DD-r²SCANH with spin-orbit coupling gives Pb4SiS6 in Cc a computed bandgap energy of 2.06 eV. r2SCAN predicts that Mg2CdIn5(010) in Pbam has a surface energy of 0.49 J/m^2. r2SCAN predicts that Ni7Ge in Fm-3m has a heat of formation of -0.10 eV per atom. r²SCAN+rVV10 with the gap of HSE06, with independent particles predicts that AcVO4 in I41/amd has a k_film(193 nm) of 0.68 and a refractive index n of the film at 193 nm of 2.20.